HfSnSi₂Se₈ (No. 47) by PBE → density 5.450 g/cm³, mean distance to the nearest neighbour 2.535 Å, lattice constant a 3.780 Å, lattice constant b 8.744 Å, lattice constant c 9.082 Å, mean distance from the Se site to its first shell of neighbours 2.664 Å